First-principles data

We ran LDA on Cs2O12TeW3 [P63] and found that its shear modulus (isotropic average) is 34.3 GPa, its Young's modulus of a randomly oriented polycrystal is 88.2 GPa, its isotropic Poisson ratio ν is 0.287, its elastic stiffness coefficient c11 is 183 GPa, its elastic stiffness coefficient c12 is 68.1 GPa and its elastic stiffness coefficient c13 is 37.4 GPa.
In experiments on FNa (Fm-3m), the C44 is 28 GPa (villiaumite, single crystal, 298 K). When villiaumite (FNa) is calculated with AM05, the elastic stiffness coefficient c33 is 88.8 GPa, the elastic stiffness coefficient c44 is 27.4 GPa and the elastic stiffness coefficient c66 is 27.4 GPa.